Q: What does DFT (PBE) give for PtPdSi4 [R-3m] (+1.5% [1-100]/[0001] shear strain)?
A: The density of electronic states g(E) within roughly 0.2 eV on either side of the Fermi level is 0.457 states/eV per atom and the shear stress τ is -0.199 GPa.

Q: What does non-SCC DFTB (tight binding) give for silicon carbide [P-6m2]?
A: The energy difference ΔE with respect to the Pmma phase is 913.5 meV per atom.

Q: What does revPBE give for CaCrO4 [I41/amd] (-0.75% biaxial strain in the (001) plane) (remark: doubtful)?
A: The orientationally averaged effective hole mass (harmonic average) is 5.091 m_e.

Q: What does BLYP give for Au3Cu5Sn8 [Pm] (remark: doubtful: it includes the strain energy of another functional's geometry)?
A: The E_f is 0.08 eV atom⁻¹.

Task: estimate the PBE+U result for CdZnVO4 [P4322].
Answer: net magnetic moment μ 0.14 μB/atom

Q: What does revPBE give for Ba2ZrTiO6 [Amm2]?
A: The cell volume per atom is 14.7 Å3/atom.

Task: estimate the MACE-MPA-0 (machine-learned potential) result for ZrSi4GeN8 [I-4] (-0.8% equibiaxial strain in (001)).
Answer: cell volume per atom 11.0 Å3/atom

Task: estimate the DFT (PBE) result for δ-iron selenide.
Answer: density of electronic states g(E) within roughly 0.2 eV on either side of the Fermi level 1.106 states/eV per atom, average v_F 2.981 10⁵ m/s, spin polarization near E_F -42.99 % and maximum local spin moment 2.287 μB

Q: What does DFT (PBEsol) give for AgCu3Ni2Sn2 [Pm] ((001) in-plane biaxial strain of +2%, no out-of-plane cell relaxation)?
A: The mean NN distance is 2.614 Å, the shortest bond length from Ni to its first coordination sphere is 2.625 Å and the maximum first-shell Ni–neighbour separation r_max is 2.949 Å.

Q: What does optB88-vdW give for PbBi [P4/mmm] (constrained to the NaBi lattice)?
A: The incompressibility is 75 GPa.

Q: What does PET-OMat-S (machine-learned potential) give for TiNb2N3 [I4/mmm]?
A: The cell volume per atom is 10.6 Å3/atom.

Task: estimate the PET-OMAD-S (machine-learned potential) result for CsCl-type MgAg (-1.5% equibiaxial strain in (001)).
Answer: strain-induced change in total energy 1.106 meV per atom and average of the two in-plane principal stresses (tension taken as positive) -0.649 GPa